[r2SCAN] ScAlSi (No. 63): average volume per atom = 17 A^3/atom
[PBEsol] Ti2VCN2 (Cm): lowest optical-branch frequency at the BZ center (negative for an imaginary mode) = 203.2 cm^-1
[WC] ZrNiGe (No. 129) (remark: doubtful: it includes the strain energy of another functional's geometry): enthalpy of formation = -0.8 eV atom⁻¹
[PBEsol] SbGa3Se4TeS (No. 8): average volume per atom = 27 A^3/atom